{"compound": "clean Ru(0001) surface", "system": "surface Ru atom (bonded to 9 Ru, and to O and C of the adsorbate; level with the adsorbate-free surface's top heavy atom; one of 2 alike) beside the adsorbed product of the step Ru(dmbd)(CO)3 → Ru(dmbd)(CO)2* + CO* (dmbd = 2,3-dimethylbutadiene), surface coverage 0.99 nm⁻²", "method": "PBEsol ΔSCF on r2SCAN+rVV10 geometries", "remark": "its lab check passed, but had no case like this; the product may have lower forms", "core-level Ru 3d5/2 binding energy (from the Fermi level, calibrated to one measured line) [eV]": 279.84, "core-level Ru 3d5/2 binding-energy shift (relative to the substrate's own line) [eV]": -0.15}
{"compound": "bare (110) face of RuAl", "system": "surface Ru atom (bonded to 6 Al and 4 Ru, and to N of the adsorbate; 0.2 Å above the adsorbate-free surface's top heavy atom) beside intact adsorbed N2O, surface coverage 1.00 nm⁻²", "method": "r2SCAN ΔSCF on r2SCAN+rVV10 geometries", "remark": "its lab check passed, but had no case like this; its calibration, in a metal, may not carry over; at best metastable, as a reacted form is lower", "core-level Ru 3d5/2 binding energy (from the Fermi level, calibrated to one measured line) [eV]": 279.44}